Task: estimate the BEEF-vdW result for Ag1 Cu1 O4 Y2 (P-3m1) (2/2 superlattice) (remark: doubtful).
Answer: hole effective mass (harmonic mean over directions) 5.909 m0

Q: What does LDA give for Br2 H2 Se2 Ti1 Zr1 (R3m) (1/1 superlattice)?
A: The hole effective mass (harmonic mean over directions) is 0.949 m0.

Task: estimate the rev-vdW-DF2 result for As1 In1 S1 Se2 (P3m1) (remark: doubtful).
Answer: hole effective mass (harmonic mean over directions) 0.578 m0

Q: What does PBEsol give for Mg2 O6 Ti1 Zr1 (R3) (2/2 superlattice) (remark: doubtful)?
A: The hole effective mass (harmonic mean over directions) is 2.063 m0.

Q: What does rVV10 give for As2 O6 U1 (C2/m)?
A: The hole effective mass (harmonic mean over directions) is 1.507 m0 and the maximum phonon frequency at Γ (simulation cell) is 798.6 cm⁻¹.

Task: estimate the SOGGA result for Ca2CdZnSe4 (Pmm2).
Answer: hole effective mass (harmonic mean over directions) 1.310 m0

Q: What does r2SCAN give for Al2 P1 Sb1 Si2 (Pm) (1/1 superlattice)?
A: The hole effective mass (harmonic mean over directions) is 0.271 m0.

Q: What does r²SCAN+D3(BJ) give for Bi2 Ga2 S1 Se1 (P2/m) (2/2 superlattice)?
A: The hole effective mass (harmonic mean over directions) is 0.210 m0.